Calculated properties

r2SCAN+rVV10 run on TcIn32As7P24(101) surface [No. 1] finished: surface energy = 0.77 J/m²